Calculated properties

crystal; space group; system; theory; remark; result
Sr3NiAg; P-1, No. 2; neutral Ni monovacancy, 30-atom supercell, referenced to the pure elements; PET-OMat-S (machine-learned potential); -; energy of formation 0.38 eV
Mn4Fe8CoNi; C2; -; SevenNet-0 (machine-learned potential); -; enthalpy of formation 0.00 eV/atom
W2V2S7Se; Cm; neutral V vacancy (site 1 of 2), 24-atom cell, from the pure elements; PET-OMat-S (machine-learned potential); doubtful: it includes the strain energy of another functional's geometry; energy of formation 4.71 eV
Mg3Cd3Se4Te2; P3m1, No. 156; neutral Cd on the Te site (next to 4 Cd), calculated in a cell of 48 atoms; HSE06 hybrid DFT; -; "computed largest gap near EF 1.180 eV; computed ε(lowest unoccupied) − ε(highest occupied) 0.000 eV"
MgRuRhSi; F-43m; -; AM05; doubtful: it includes the strain energy of another functional's geometry; enthalpy of formation -0.60 eV/atom
Hf4SSeTe6; Pm, No. 6; neutral O interstitial defect, calculated in a cell of 24 atoms; r2SCAN+D3(BJ); -; maximum host-atom displacement Δr_max 1.919 Å
Mo6Ni7; R-3m, No. 166; -; HSEsol; -; computed band gap 0.00 eV
(110) Ta2AuAl surface; P4/mmm, No. 123; film thickness 6.0 Å; HSE06 hybrid DFT; doubtful: it includes the strain energy of another functional's geometry; γ_surf 2.33 J/m^2
Sc5Co2In4; Pbam, No. 55; -; r2SCAN meta-GGA; -; electronic DOS in a window of about ±0.4 eV centered on the Fermi energy 0.594 states/eV per atom
Y4PdAg2Ga; R-3m; In substituting for Ga, 1 in 4; N12; doubtful: it includes the strain energy of another functional's geometry; energy of substitution 0.30 eV
(11-20) Zr4C2SbS surface; P-6m2, No. 187; film thickness 6.8 Å; r2SCAN+SOC; -; electronic DOS in a window of about ±0.2 eV centered on the Fermi energy 0.516 states/eV per atom
(001) Ti2AlO5 surface; Cmcm, No. 63; film thickness 4.8 Å; r2SCAN meta-GGA; -; electronic DOS in a window of about ±0.2 eV centered on the Fermi energy 0.561 states/eV per atom
MgFeCo3O8; R-3m; -; HSE12s; -; largest single-site spin moment (m_max) 4.166 μB
ordered Ge0.375Si0.625; P-4m2, No. 115; -; HSE06 hybrid DFT; -; "computed largest gap near EF 1.071 eV; computed ε(lowest unoccupied) − ε(highest occupied) 1.071 eV"
HfSbS4; -; F substituting for S (next to 2 Hf and 1 Sb) in a sheet, 1 out of 24; GGA-PBEsol; doubtful; E_vac − EF 5.82 eV
TaOsSb; -; slab cut parallel to the (110) plane, film thickness ~13 Å, plane indexed on the ordered lattice, P replacing the outermost Sb atoms; GGA-PBEsol; -; E_vac − EF 4.23 eV
V3AsN; Cmcm, No. 63; C substituting for N, 1 out of 6; mBEEF; -; electronic DOS in a window of about ±0.4 eV centered on the Fermi energy 0.783 states/eV per atom
BaGa4O7; C2/c; neutral O vacancy (site 2 of 4), 24-atom cell, from the pure elements; HSE06 hybrid DFT; -; energy of formation 4.41 eV
Mg3Y3AgCuZn; P3, No. 143; Sn substituting for Zn, 1 out of 6; r2SCAN+SOC; doubtful: it includes the strain energy of another functional's geometry; energy of substitution -1.21 eV
MgCr6P4; P-6m2, No. 187; neutral P monovacancy (9-fold site), calculated in a cell of 33 atoms; r2SCAN meta-GGA; doubtful; "electronic DOS in a window of about ±0.4 eV centered on the Fermi energy 0.689 states/eV per atom; spin polarization P close to the Fermi level 11.01 %; net magnetic moment of the simulation cell (spin only) 20.61 μB; largest single-site spin moment (m_max) 1.927 μB"
Fe7Ir; I4/mmm, No. 139; -; MACE-MPA-0 (machine-learned potential); without LO-TO splitting; highest phonon wavenumber at q = 0 (without LO–TO splitting) 257 cm^-1
Cu2Sn2As3Sb; C2, No. 5; -; r2SCAN meta-GGA; -; computed band gap 0.00 eV
TiAlTa2C4; P2/m, No. 10; neutral Ta monovacancy (site 2 of 2), calculated in a cell of 32 atoms; r2SCAN meta-GGA; -; electronic DOS in a window of about ±0.4 eV centered on the Fermi energy 0.213 states/eV per atom
LaPtPdGa2; P4/nmm, No. 129; -; GGA-PBEsol; -; volume per atom 19.1 Å^3/atom